Calculated properties

Ba2NbWO6 (Fm-3m); r²SCAN+U; absolute value of the nuclear quadrupole coupling constant of niobium: 1.97 MHz; maximum niobium nuclear quadrupole resonance (NQR) frequency: 0.328 MHz; Vzz(W): -0.52 ×10²¹ V/m²; tungsten electric field gradient (EFG) asymmetry parameter: 0.00; Vzz(O): 3.20 ×10²¹ V/m²; oxygen electric field gradient (EFG) asymmetry parameter: 0.13
Be2(BO3)Br (R-3c); r2SCAN; absolute value of the nuclear quadrupole coupling constant of boron: 2.54 MHz; maximum boron nuclear quadrupole resonance (NQR) frequency: 1.27 MHz; Vzz(O): 6.28 ×10²¹ V/m²; oxygen electric field gradient (EFG) asymmetry parameter: 0.76; absolute value of the nuclear quadrupole coupling constant of oxygen: 3.89 MHz; maximum oxygen nuclear quadrupole resonance (NQR) frequency: 1.07 MHz